Calculated properties

Compound  System  Theory  Remark  Result
amorphous InGaZnO4 bearing 6.9 OH groups per square nanometer  surface Zn atom (bonded to 3 O, and to O of the adsorbate; 0.9 Å below the adsorbate-free surface's top heavy atom) beside the adsorbed product of the step O-AlMeCl* + H2O → O-AlCl(OH)* + CH4 (earlier: AlMe2Cl monomer binds at O-H and loses Me as CH4), θ = 0.86 nm⁻²  r2SCAN on r2SCAN+rVV10 geometries  one small patch, and a learned potential made the glass; the surface is metastable, as it has a lower form; the product may have lower forms  Zn Bader charge (ground state) 1.30 e; Q_Bader of Zn (final state, incl. core-hole charge) 1.90 e
zinc oxide (ZnO)  Zn-site Li complexed with H at an interstitial site, charge 0, atom: Zn with 4 O at 1.96 to 2.00 Å and 1 Li at 2.61 Å, 2.6 Å from the defect  DFT-r2SCAN  -  net Bader charge on Zn in the ground state 1.26 e; Zn Bader charge variation ΔQ with respect to the perfect lattice -0.01 e